DFT results

Task: estimate the DFT-HSE06 result for the (010) surface of RuSbAs (space group P21/c) (12.8 Å film).
Answer: calculated energy gap 0.61 eV

Q: What does DFT-HSE06 give for the (010) surface of Zr2CoSi2 (space group C2/m) (3.8 Å film) (remark: doubtful: it includes the strain energy of another functional's geometry)?
A: The surface energy γ is 2.53 J m⁻².

Task: estimate the DFT-r2SCAN result for the (001) surface of Ba5P4 (space group Cmce) (16.7 Å film).
Answer: ionization potential 2.09 eV

Q: What does DFT-PBEsol give for a (11-20) slab of Ta2VC2 (about 9 Å thick (on the ordered crystal's own axes), with Ti for the outermost Ta)?
A: The density of states N(E) averaged over approximately E_F ± 0.2 eV is 0.478 states/eV per atom.

Q: What does DFT-HSE06 give for Co4Cu (space group P-6m2) (remark: doubtful: the run may have ended in a false, metastable or unconverged electronic or spin state)?
A: The heat of formation is 0.01 eV atom⁻¹.

Q: What does DD-RSH-CAM give for a neutral vacant Sc site in ScGa2AlN4 (space group P-4m2) (32-atom cell)?
A: The calculated maximum bandgap in the neighbourhood of the Fermi energy is 1.056 eV, the calculated E_gap (HOMO-LUMO) is 0.000 eV, the total magnetization of the cell is 1 Bohr magnetons and the max. atomic spin moment m_s is 0.194 Bohr magnetons.

Q: What does DFT-r2SCAN give for ScNi2B2C (scandium nickel borocarbide) (space group I4/mmm)?
A: The heat of formation is -0.56 eV atom⁻¹.

Q: What does PET-MAD-S 1.6 (machine-learned potential) give for SrMgAg2Zn2 (space group P-3m1)?
A: The volume is 21.7 Å^3/atom.